compound & space group & theory & reflectance at 450 nm [%] & reflectance at 550 nm [%] & reflectance at 633 nm [%] & reflectance at 650 nm [%] \\
\hline
Au$_{3}$LaCa$_{2}$ & No. 65 & r2SCAN & 21 & 66 & 66 & 66 \\
ZnPd$_{5}$ & No. 155 & r2SCAN & 58 & 61 & 63 & 63 \\
Ba2Au3ZnSn4 & P-4m2 & r2SCAN & 51 & 50 & 52 & 52 \\
ZnAgLa & No. 12 & r2SCAN & 52 & 64 & 67 & 67 \\
Nb$_{2}$LaGe$_{2}$ & No. 139 & r2SCAN & 49 & 53 & 54 & 54 \\
Mg14ZnIn & P4/mmm & r2SCAN & 90 & 90 & 90 & 90 \\
LaYSi3 & Cmcm & r2SCAN & 40 & 51 & 55 & 56 \\
PtCu$_{2}$Si & No. 44 & r2SCAN & 49 & 56 & 61 & 61 \\
HfTiMnRh & F-43m & r2SCAN & 61 & 57 & 57 & 57 \\
AlZn$_{2}$Sc & No. 63 & r2SCAN & 58 & 59 & 60 & 61 \\
B2 Ca1 Ir1 Ru1 & I-4m2 & r2SCAN & 31 & 36 & 35 & 34 \\
Mg5Zn4 & P63/mcm & r2SCAN & 86 & 86 & 87 & 87 \\